DFT results

clean Mo(211) surface after uptake of 1.0 S atoms/nm², cell area 0.97 nm² by r²SCAN+rVV10 (remark: r2SCAN+rVV10's magnetism here may be an artefact; this method missed its lab check on level shifts) => vacuum level relative to the Fermi level 4.26 eV, work function change relative to the unmodified surface 0.06 eV
β-Si3N4(0001) with 6.0 NH2 and 6.0 NH per nm², etch step (*N)2(*NH)SiCl + H2O(g) → (*N)2(*NH)Si(OH) + HCl(g) (H2O replacing Cl), 1.50 nm² cell by transition-state theory on HSE06-D3(BJ)//r²SCAN+rVV10 (remark: r2SCAN+rVV10 missed its lab check on barriers; the saddle may be that of another motion) => common logarithm of the rate in s⁻¹ per empty site for crossing the barrier from the gas at 1 Torr and 25 °C -19.7, common logarithm of the rate in s⁻¹ per empty site for crossing the barrier from the gas at 1 Torr and 250 °C -9.7, common logarithm of the rate in s⁻¹ per empty site for crossing the barrier from the gas at 1 Torr and 600 °C -4.2, log10(k/s⁻¹) for barrier crossing from the adsorbed state at 25 °C -15.9, log10(k/s⁻¹) for barrier crossing from the adsorbed state at 250 °C -3.4, log10(k/s⁻¹) for barrier crossing from the adsorbed state at 600 °C 3.2
rutile (TiO2), F_{O}-F_{O}, charge 0, spin 1, about C2 symmetry, nucleus: Ti with 6 O at 1.91 to 2.00 Å, 3.56 Å from the atom with the most spin, mean of 2 alike by HSE06 hybrid DFT (remark: not checked against measurements) => CQ(⁴⁷Ti) -14.9 MHz, asymmetry parameter η 0.27
monoclinic YAl3N4 in Cm, No. 8, point defect Pd_{Al}, alloy with ordered site occupancy, 2a crystallographic site with 4 adjacent nitrogen atoms, 1.95 Å away on average, μi set to the energy per atom of each pure element by r²SCAN with HSE06 band edges (remark: not checked against measurements) => defect formation energy with EF halfway between the VBM and CBM 5.92 eV, most stable charge state with the Fermi level at midgap 0.00 e
zinc blende Zn0.67Mg0.33O with Sc on 12.5% of the cation sites and compensating vacancies on 6.25% of the cation sites, stress-free, one quasi-random Zn23Mg16Sc6O48 cell by r2SCAN meta-GGA (remark: not checked against measurements) => relative energy with respect to the wurtzite phase 18.4 meV per formula unit
tetragonal Al2SbAs in P-4m2, No. 115, point defect Ge_{As}, ordered alloy by HSE06 hybrid DFT (remark: not checked against measurements) => highest stable defect charge state 0.00 e, lowest stable defect charge state -1 e
an extra Mo atom in amorphous Zr2Al2O7, charge +6, Fermi level at mid-gap, mean over cells' lowest sites by HSE06 on r²SCAN geometries (remark: not checked against measurements; a learned potential made the glass) => E_sol (ref. free Mo atom) -2.79 eV
GeH4 on hydroxylated w-ZnO(0001) with 5.6 bridge-bonded OH per nm², not dissociated, surface concentration 0.92E14 cm-2 by r²SCAN+rVV10 (remark: the slab has an unscreened polarization field) => minimum nonbonded H(ads)···Zn(surf) distance 2.54 Å, largest-magnitude change in Ge-H bond length on adsorption (signed) 0.010 Å